Calculated properties

Br + Ta system (two neutral atoms in free space), lowest state found, E(AB) − E(A) − E(B) by scalar-relativistic MP2 (remark: not checked against measurements) -> interatomic potential at 0.6 Å 1579.8 eV, interatomic potential at 0.7 Å 876.8 eV, interatomic potential at 0.8 Å 519.8 eV, interatomic potential at 0.9 Å 321.1 eV, interatomic potential at 1 Å 202.5 eV
gas-phase EI fragmentation pathway CoF(CO) + e⁻ → [CoF]⁺ + CO + 2e⁻ by PBE0-D3(BJ)//ωB97X-D3(BJ) (remark: not checked against measurements) -> reaction threshold energy from thermochemistry at 0 K 10.67 eV
gas-phase EI fragmentation Al(NH2) + e⁻ → [NH2]⁺ + Al + 2e⁻ by r2SCAN-D4//ωB97X-D3(BJ) (remark: not checked against measurements) -> reaction threshold energy from thermochemistry at 0 K 15.25 eV
zincblende Al0.67Sc0.33N with 4.17% B cation substitution, zero stress, one Al30Sc16B2N48 special quasirandom structure (SQS) by r2SCAN+rVV10 (remark: the same calculation in HSE06 missed its lab check) -> theoretical band-gap energy (counting any defect levels) 3.05 eV
a-SiO2 (4.1 OH/nm²), reaction O-H* + Ru(acac)2(CO)2 → O-Ru(acac)(CO)2* + Hacac (Ru(acac)2(CO)2 = bis(acetylacetonato)dicarbonylruthenium) at a full inhibitor layer of (dimethylamino)trimethylsilane (bound by SiMe3(NMe2) + H* → SiC3H9* + C2H7N; 2.8 per nm²), less one molecule per cell,, cell footprint 1.45 nm², gas pressure set to 10 Pa by transition-state theory on HSE06-D3(BJ)//r2SCAN+rVV10 (remark: not checked against measurements; from a constrained structure, not a true saddle; one patch of a glass that a learned potential made; the slab has a lower form; the top may be a constrained point on the way into the layer; with estimated vibrations) -> log10 of the reverse rate constant in s⁻¹ at 250 °C 5.5, log10 of the reaction probability per surface collision at 250 °C -16.8
amorphous InGaZnO4, Zn atom (with a share of the trapped electrons; neighbours O at 2.02, 2.02 and 2.03 Å; nearest metal In at 2.50 Å; 5.41 Å from the defect) at an O vacancy holding one H (charge -1; as H on metal; the missing O was bonded to 1 In and 3 Zn; nearest metals Zn at 1.7 Å, Zn at 1.9 Å, Zn at 2.6 Å, In at 3.1 Å and Ga at 3.3 Å) by LAK on r2SCAN geometries (remark: such values missed their lab check; a learned potential made the glass; metals trap two of the electrons, and in HSE06 such forms are almost never as stable as charge +1) -> C_Q(⁶⁷Zn) 20.9 MHz, quadrupolar asymmetry parameter ηQ 0.49
Si2N2O (Cmc21), B on Si's site next to interstitial H, charge +1, spin 1/2, about C1 symmetry, nucleus: H with 1 N at 1.03 Å, part of the defect, 3.07 Å from the atom with the most spin by r2SCAN on HSE06 geometries -> A_iso(¹H) 0.20 MHz, ¹H dipolar hyperfine coupling T (A∥ = a_iso + 2T) 1.63 MHz, Voronoi atomic spin population ρ 0.000 electrons
hydroxyl-terminated α-Al2O3(0001) at a bridging OH coverage of 15.3 nm⁻², C atom (bonded to 3 H and N; one of 8 alike) of intact adsorbed Zr(NMe2)4, surface coverage 0.73 nm⁻² by PBEsol ΔSCF on r2SCAN+rVV10 geometries (remark: its lab check passed, but had no case like this) -> carbon 1s ionisation energy referred to the adsorbate-free surface's vacuum level after calibration against a single measured line 289.66 eV
HfO2 (Pca2₁) doped with Si at 6.25% of the cation sublattice, polar-phase (001) in-plane lattice, ε∥ = -1%, this phase in its lowest-energy epitaxial orientation, single quasirandom Hf30Si2O64 supercell by r2SCAN+rVV10 (remark: not checked against measurements) -> total energy relative to the ferroelectric orthorhombic (Pca2_1) film 0.0 meV per formula unit
L12 ScPt3 by PBEsol + Boltzmann transport with electron-phonon scattering (remark: the same calculation in r2SCAN missed its lab check) -> electron-phonon resistivity ρe-ph at T = 295 K 14.3 μΩ·cm, phonon-limited electron mean free path at 295 K, calculated as ρλ divided by the phonon-limited resistivity 7.09 nm
3C-SiC, H_i-V_Si pair, 3C polytype, charge 0, spin 3/2, about C3v symmetry, nucleus: Si with 4 C at 1.88 to 1.89 Å, 4.61 Å from the atom with the most spin, mean of 3 alike by HSE06 (remark: a state with opposed spins is lower; not HSE06's ground state; the isotropic part lacks core polarization) -> ²⁹Si A-tensor principal component of least magnitude -1.48 MHz, intermediate-magnitude principal value of the ²⁹Si hyperfine tensor -1.55 MHz, ²⁹Si principal hyperfine coupling constant of largest magnitude -2.88 MHz
Cp(ads) + O(ads) → cyclo[CCHCHCHCH](ads) + OH(ads) on the Rh(111) surface by RPBE//rev-vdW-DF2 -> barrier height from the separately adsorbed reactants 1.77 eV
gas-phase reaction SiCl(CH3)3 + Si(NH2)(OSiH3)3 → Si(CH3)3(NH2) + SiCl(OSiH3)3, second reactant: a molecular model of an amino group on oxide; surface modeled: silicon oxynitride by transition-state theory with Eckart tunneling on ωB97M-V//ωB97X-D3(BJ) (remark: not checked against measurements) -> log10 P_rxn (per collision, T = 100 °C, high-pressure limit) -19.1, log10 P_rxn (per collision, T = 200 °C, high-pressure limit) -16.9, log10 P_rxn (per collision, T = 300 °C, high-pressure limit) -15.4, log10 P_rxn (per collision, T = 400 °C, high-pressure limit) -14.3
gaseous AlCpMe2, name: (cyclopentadienyl)dimethylaluminium by PBE0-D3(BJ)//ωB97X-D3(BJ) (remark: not checked against measurements) -> vertical ionization energy 7.91 eV, adiabatic ionization potential 7.77 eV
AlAs (F-43m, cubic), under uniaxial tension along [111], all other stress components relaxed by GGA-PBEsol (remark: not checked against measurements) -> critical engineering strain εc at peak tensile stress 17.5 %
Mg + Cd system (two neutral atoms in free space), for the lowest-energy unrestricted determinant found by scalar-relativistic r2SCAN -> expectation value of the S² operator with the atoms 3 Å apart 0.00
wet-etch step in which aqueous HF2⁻ cleaves Si(OH)F2-H at the Si-H bond, 3 additional explicit H₂O, etchant at 1 mol L⁻¹, associative reaction path by DLPNO-CCSD(T)/CBS//B3LYP-D4 plus ωB97M-V/SMD solvation (remark: this method missed its lab check) -> ΔG(separated reactants → reactant complex) at 25 °C 20.1 kJ mol⁻¹, relative Gibbs energy of intermediate 1 (adduct, 25 °C, separated reactants = 0) -7.2 kJ mol⁻¹, ΔG‡ of TS2 (Si–F bond making with H transfer, 25 °C) measured from the separated reactants 40.6 kJ mol⁻¹, free energy of intermediate 2 (an adduct) with respect to the isolated reactants at 25 °C 38.1 kJ mol⁻¹, Gibbs energy of the third transition state relative to the separated reactants (Si-H breaks and H transfer, 25 °C) 48.6 kJ/mol, Gibbs free energy change from the separated reactants to the product complex at 25 °C -114.9 kJ mol⁻¹
atomic nitrogen adsorbed as a layer on Al/Ni-terminated NiAl(110), simulation cell of 0.94 nm² in the surface plane by rev-vdW-DF2 (remark: not checked against measurements; the surface itself rearranges; at best metastable in rev-vdW-DF2) -> E_f per adsorbate at 12.8 nm⁻² (average, referenced to N2(g)) -0.05 eV, E_f per adsorbate at 13.8 nm⁻² (average, referenced to N2(g)) 0.02 eV
gaseous TiCl2(NEtMe), name: dichloro(ethylmethylamido)titanium by binary-encounter-Bethe (BEB) theory on Hartree-Fock orbitals with an ωB97M-V threshold (remark: not checked against measurements; Hartree-Fock's electronic state may differ from DFT's) -> maximum of the total ionization cross section σ_ion(E) for electron collisions 19.1 Å², electron energy at which the ionization cross section peaks 76 eV
Sn substituting for In, with H added, near the a-Al2O3/a-In3GaZn2O8 interface, depth in a-Al2O3 = 0.0 Å, relative to interface 1 by HSE06 (remark: one site in one model; not checked against measurements) -> EB, positive when bound, relative to interstitial H 5.3 Å deep in amorphous In3GaZn2O8, EF = E_VBM of amorphous In3GaZn2O8 -0.66 eV, H binding energy relative to interstitial H 5.3 Å into a-In3GaZn2O8, positive if bound, EF at midgap of a-In3GaZn2O8 -0.66 eV, E_bind (> 0 if bound) relative to interstitial H 5.3 Å into amorphous In3GaZn2O8, EF at CBM (a-In3GaZn2O8) -0.66 eV
clean (110) surface of molybdenum, reaction Hf(NMe2)4 → Hf(NMe2)3* + NMe2* (Hf(NMe2)4 = tetrakis(dimethylamido)hafnium) at a full inhibitor layer of bis(dimethylamino)dimethylsilane (bound by SiMe2(NMe2)2 → SiC6H17N2* + ½ H2; 2.0 per nm²), cell footprint 1.54 nm², gas pressure set to 10 Pa by transition-state theory on rev-vdW-DF2//r2SCAN+rVV10 (remark: not checked against measurements; from a constrained structure, not a true saddle; the inhibitors move aside, over an unknown barrier; with estimated vibrations) -> log10 of the rate constant from the adsorbed state in s⁻¹ at 250 °C -28.9
aqueous cleavage of the Si-O bond of Si(OH)3-OAl(OH)3⁻ (a cluster model of a silicate of Al) by HF with H3O⁺, 3 additional explicit water molecules, 1 M preassociated etchant, associative pathway by ωB97M-V/C-PCM//B3LYP-D4 (remark: this method missed its lab check; includes the metal's uptake of water; the metal may hold too few waters; forms with a further bridge, which can be much lower, were left out) -> ΔG(separated reactants → reactant complex) at 25 °C -57.6 kJ mol⁻¹, Gibbs energy of activation Δ‡G for TS1 measured from the isolated reactants (formation of the Si-F bond, 25 °C) 3.9 kJ mol⁻¹, relative Gibbs energy of intermediate 1 (adduct, 25 °C, separated reactants = 0) -13.4 kJ mol⁻¹, free energy of intermediate 2 (an adduct) with respect to the isolated reactants at 25 °C -41.9 kJ mol⁻¹, ΔG‡ for H transfer via TS3 measured from the separated reactants at 25 °C -14.8 kJ mol⁻¹, G_rel of the 3rd intermediate (adduct, T = 25 °C, zero at isolated reactants) -26.7 kJ mol⁻¹
wurtzite GaN with Y on 16.7% of the cation sites, (0001) film at +2% biaxial strain, one quasi-random Ga40Y8N48 cell, uniform polarization reversal through the layered hexagonal structure by GGA-PBEsol (remark: not checked against measurements) -> barrier height for polarization switching 336.3 meV per formula unit, energy difference between the reversed and initial states at fixed dopant positions 0.8 meV per formula unit
polar orthorhombic (Pca21) ZrO2 with Bi on 12.5% of the cation sites and compensating vacancies on 3.12% of the O sites, stress-free, one quasi-random Zr28Bi4O62 cell, single domain, axis 1 the long one and 3 along the polarization as counted from fluorite by LDA (remark: not checked against measurements) -> e33 -1.76 C/m2, e31 -1.16 C/m2, e32 -1.78 C/m2, e15 -0.25 C/m2, e24 0.77 C/m2
orthorhombic Pbcn HfO2, coherent with the (001) plane of the polar phase at 0% biaxial strain, in its own most stable orientation by LDA (remark: not checked against measurements) -> total energy relative to the ferroelectric orthorhombic (Pca2_1) film 136.3 meV per formula unit
gaseous BeS, name: beryllium monosulfide by ωB97M-V without VV10//ωB97X-D3(BJ) -> magnitude of the dipole moment 5.63 D
pristine cobalt (0001) substrate, surface Co atom (bonded to 9 Co, and to C of the adsorbate; 0.2 Å above the adsorbate-free surface's top heavy atom; one of 2 alike) beside reacted W(CO)6 (split into C5O5W (on Co) and CO (on Co)), surface coverage 1.19 nm⁻² by PBEsol ΔSCF on r2SCAN+rVV10 geometries (remark: its lab check passed, but had no case like this; other products may be lower; about the mean of a spin-split line) -> Co 2p3/2 binding energy shift relative to the substrate peak -0.21 eV
Mn_Ru substitution at the Σ3 (111)[1-10] STGB in CsCl-type RuAl, solute coverage of 3.24 nm⁻² by LDA + Landauer transport (remark: the same calculation in r2SCAN missed its lab check on pure metals' clean boundaries; the functionals differ widely on the added resistance; what a magnetic solute adds depends strongly on the functional; may not be converged) -> RA_↑ 2.43 fΩ m², spin-resolved specific resistance (spin down) 3.95 fΩ m²
diamond cubic Si, Au_Si-Al_Si pair, charge +1, spin 1/2, about Cs symmetry, nucleus: Si with 3 Si at 2.33 to 2.37 Å and 1 Au at 2.45 Å, 4.12 Å from the atom with the most spin, mean of 2 alike by PBEsol on HSE06 geometries -> Voronoi atomic spin population ρ 0.055 electrons
amorphous In2O3, In atom (bonded to 6 O; 3.46 Å from the defect) at interstitial H (charge +1; as a hydroxyl; nearest metals In at 2.7 Å, In at 2.8 Å, In at 3.1 Å, In at 3.2 Å and In at 3.2 Å) by r²SCAN (remark: not checked against measurements; a learned potential made the glass; includes a lasting rearrangement of the glass; without the cell's charged background, about 0.2 eV higher per unit of positive charge; with the core hole its sign may differ) -> In 1s BE shift (initial state only) vs. mean In BE of the defect-free film 0.12 eV, defect-induced initial-state shift in the In 1s binding energy of the same atom 0.04 eV
diamond (C), Cl_i center, q = -1, defect density 1×10²⁰ cm⁻³, without phonon-carrier scattering by r2SCAN + T-matrix and Boltzmann transport (remark: this method missed its lab check on dopants that give free carriers) -> average inverse relaxation time for phonon-defect scattering at 4 THz 0.66 ns⁻¹, average inverse relaxation time for phonon-defect scattering at 6 THz 6.5 ns⁻¹, average inverse relaxation time for phonon-defect scattering at 8 THz 200 ns⁻¹, average inverse relaxation time for phonon-defect scattering at 12 THz 160 ns⁻¹, average inverse relaxation time for phonon-defect scattering at 16 THz 160 ns⁻¹, average inverse relaxation time for phonon-defect scattering at 24 THz 150 ns⁻¹
gaseous IrCl(CO)2 by ωB97X-D3(BJ) -> permanent electric dipole moment (μ) 1.59 D